tetragonal BaYSb in #139 | PBEsol | cell volume per atom: 34.4 Å3/atom
(001)-oriented monoclinic V₂Pd₅ surface in #15, 10.5 Å thick | r2SCAN | E_vac − EF: 4.28 eV
Pt2ZnSi2 in C2/m, (110) surface, 12.4 Å film | N12 | density of states within about 0.2 eV of the Fermi energy: 0.269 states/eV per atom
hexagonal LaB₄C₄ in #187 | PBEsol | cell volume per atom: 12.8 Å3/atom
Ru2SbAsS2 in P21 | PBEsol | calculated VBM–CBM gap: 0.84 eV
monoclinic HfZr₅B₃N₂ in #8 | r2SCAN | density of states within about 0.4 eV of the Fermi energy: 0.372 states/eV per atom | enthalpy of mixing ΔH_mix from the C2/m end members Zr₆B₃N₂ and Hf₆B₃N₂: 0.415 meV/atom
(110)-oriented monoclinic Y₂NiF₈ surface in #12, 11.0 Å thick | HSE06 | calculated VBM–CBM gap: 6.23 eV
(110)-oriented tetragonal HgSb₂ surface in #141, 8.2 Å thick | HSE06 (remark: doubtful: it includes the strain energy of another functional's geometry) | surface formation energy: -0.04 J/m^2
Fe3Pt4Cu in P4/mmm | r2SCAN | density of states within about 0.4 eV of the Fermi energy: 0.582 states/eV per atom | electron spin polarization in an energy window around EF: -44.63 % | maximum local spin moment: 3.213 Bohr magnetons
TiCo2Al2 in R3m, Mn substituting for Co (next to 6 Al and 6 Co), 1 in 14 | PBEsol | substitutional energy: 0.35 eV
monoclinic Sc₈As₄S₃ in #12, point defect Ti_Sc (next to 2 As and 3 S), 1/16 substitution | HSE06 | density of states within about 0.4 eV of the Fermi energy: 0.335 states/eV per atom
γ2-Cr₅Al₈, point defect Si_Al (next to 9 Al and 3 Cr), 1/16 substitution | LDA (remark: doubtful: it includes the strain energy of another functional's geometry) | substitutional energy: -1.16 eV
tetragonal YPd₂Zn₄ in #136 | r2SCAN | formation energy per atom: -0.57 eV atom⁻¹
trigonal CaPdSn in #157 | r2SCAN+rVV10 | density of states within about 0.4 eV of the Fermi energy: 0.438 states/eV per atom
monoclinic Cu₂BiO₄ in #15, point defect Sb_Bi, 1/4 substitution | SCAN+rVV10 | density of states within about 0.4 eV of the Fermi energy: 0.192 states/eV per atom | electron spin polarization in an energy window around EF: 49.42 % | total magnetization of the cell: 5.997 Bohr magnetons | maximum local spin moment: 0.599 Bohr magnetons
(101̄1)-oriented rhombohedral hexalithium uranate surface in #166, 15.5 Å thick | HSE06 | calculated direct band gap: 4.128 eV
L12 VRh₃, point defect Hf_V, 1/8 substitution | LDA | density of states within about 0.4 eV of the Fermi energy: 0.714 states/eV per atom
tetragonal Y₂BiO₂ in #139, point defect Cd_Y, doped with 10% cadmium | r2SCAN | lattice constant a: 3.858 Å | unit cell dimension c: 13.76 Å | average of the 4 shortest interatomic distances from the doping site: 2.361 Å | change in average atomic volume: 1.431 %
monoclinic ZrNbNiP in #11, point defect Vac_Zr (q = 0), 32-atom cell, chemical potentials of the pure elements | MACE-MPA-0 (machine-learned potential) | E_form: 3.39 eV
IrPTe in P21/c | PBEsol | formation energy per atom: -0.55 eV atom⁻¹
(010)-oriented monoclinic SrBiO₂Cl surface in #11, 8.4 Å thick | HSEsol | ionization potential (IP): 6.30 eV
(110)-oriented tetragonal RuCoCu₂ surface in #123, 7.1 Å thick | HSE06 | calculated VBM–CBM gap: 0.00 eV
(101̄0)-oriented hexagonal Ti₆SnSb₂ surface in #189, 12.4 Å thick | PBEsol | E_vac − EF: 3.94 eV
tetragonal In₃Sn in #139 | HSE06 | calculated VBM–CBM gap: 0.00 eV
CoPtCu2 in I4/mmm, (100) surface, 7.3 Å film | r2SCAN | E_vac − EF: 4.71 eV
orthorhombic CoPt₂Ni in #25, point defect Pt_Ni (q = 0), 32-atom host supercell | r2SCAN+rVV10 | density of states within about 0.4 eV of the Fermi energy: 0.911 states/eV per atom | electron spin polarization in an energy window around EF: -59.41 % | total magnetization of the cell: 28.58 Bohr magnetons | maximum local spin moment: 2.187 Bohr magnetons
V2MoAu in P4/mmm, (110) surface, 11.0 Å film | HISS | calculated VBM–CBM gap: 0.00 eV
CaCuSb in P63/mmc, neutral Ca vacancy, 24-atom cell, from the pure elements | PET-OMat-S (machine-learned potential) | E_form: 2.85 eV
Rb2CN2 in C2/m, neutral Rb interstitial, 35-atom cell, from the pure elements | PBEsol | E_form: 2.98 eV
MgScHf in P4/nmm, (100) surface, 7.9 Å film | r2SCAN | mean nearest-neighbor separation: 3.052 Å | vertical distance between the film's topmost and bottommost nuclei: 6.550 Å | minimum interatomic distance: 2.868 Å
ZrSn₂Se₆, 2D form | HSE06 | CBM depth below vacuum: 5.63 eV
SrPd2Al in Pmmn, (010) surface, 6.9 Å film | LDA (remark: doubtful) | density of states within about 0.2 eV of the Fermi energy: 0.332 states/eV per atom